| Crystal | Space group | System | Functional | Remark | Result |
|---|---|---|---|---|---|
| Cu2CdGeTe4 | I-4 | +0.75% biaxial strain in the (110) plane | WC | - | calculated E_g 0.0 eV |
| SnSi₅C₆ | No. 146 | +1.6% biaxial strain in the (0001) plane | MACE-MPA-0 (machine-learned potential) | - | mean atomic volume 12 Å³/atom |
| CoFe₇ | No. 65 | +3.6% shear strain between [010] and [001] | DFT (LDA) | - | magnetic moment 2.2 μB per atom |
| InPO₃ | No. 155 | - | DFT-PBE | - | formation energy -1.0 eV/atom |
| AlGa₂As₃ | No. 156 | +2.4% biaxial strain in the (0001) plane | PET-OMAD-S+D3(BJ) (machine-learned potential) | without LO-TO splitting | ω_max(Γ) 362 cm^-1 |
| Ge₂Si | No. 156 | - | DFT-HSE06 | - | calculated E_g 0.7 eV |
| ordered KTa₀.₅Nb₀.₅O₃ | No. 225 | -0.8% biaxial strain in the (001) plane | DFT-PBE | - | elastic strain energy 2.482 meV per atom; mean biaxial stress (tension positive) -3.718 GPa |
| TiHfLaKO₆ | No. 216 | at 4 GPa | DFT-r2SCAN | - | length of lattice vector a 7.944 Å; theoretical density 6.630 g/cm3; mean NN distance 2.122 Å; minimum first-shell distance around K 2.809 Å; distance from K to its farthest first-shell neighbor 2.809 Å; volume change -1.987 % |